First-principles data

At the N12-SX level, trigonal MnO2SSeSr2Zn (P3m1) (1 + 1 superlattice) shows a max. atomic spin moment ms of 4.318 μB and a median photon energy of the optical transitions of 7.730 eV.

According to vdW-DF-C09, NaCuMnTeSe (P3m1) (3 + 3 superlattice) has a max. atomic spin moment ms of 4.417 μB.

According to hybrid DFT (HSE06), tetragonal Fe4KRbSe4 (P4/mmm) (1 + 1 superlattice) has a max. atomic spin moment ms of 3.262 μB.

According to DFT (r2SCAN), orthorhombic CaMnO2 (Pmmn) (2 + 2 superlattice) has a max. atomic spin moment ms of 4.520 μB.

At the hybrid DFT (HSE06) level, orthorhombic BaCuO3Sr (Pmmm) (1 + 1 superlattice) (remark: doubtful) shows a max. atomic spin moment ms of 0.192 μB.

At the r2SCANh level, trigonal GdLuO3 (P-3m1) (2 + 2 superlattice) shows a max. atomic spin moment ms of 6.776 μB.

At the rev-vdW-DF2+SOC level, tetragonal BrOSm (P4/nmm) shows a max. atomic spin moment ms of 4.996 μB and a maximum magnitude of the site-projected orbital moment of 1.978 μB.

According to hybrid DFT (HSE06), monoclinic Cr2Te4Ti (C2/m) has a max. atomic spin moment ms of 3.556 μB.

At the PBEsol+U+SOC level, a nanosheet of F2NpO2 (two layers, parallel, O over F) shows a max. atomic spin moment ms of 1.101 μB and a maximum magnitude of the site-projected orbital moment of 1.929 μB.

According to DFT (PBEsol), rhombohedral CsHoS2 (R-3m) (remark: not the ground state) has a max. atomic spin moment ms of 3.817 μB.

At the DFT (PBEsol) level, tetragonal Co4Fe (I4/m) shows a max. atomic spin moment ms of 2.478 μB.

According to hybrid DFT (HSE06), trigonal CMoNTi (P-3m1) has a max. atomic spin moment ms of 0.596 μB.

At the HSE03 level, monoclinic MnPtSe4 (C2/m) shows a max. atomic spin moment ms of 3.809 μB.

At the hybrid DFT (HSE06) level, rhombohedral LiSe2Sm (R-3m) (remark: doubtful: the run may have ended in a false, metastable or unconverged electronic or spin state) shows a max. atomic spin moment ms of 5.139 μB.

According to hybrid DFT (HSE06), CrMnO4 (Cmcm) (remark: not the ground state) has a max. atomic spin moment ms of 4.377 μB.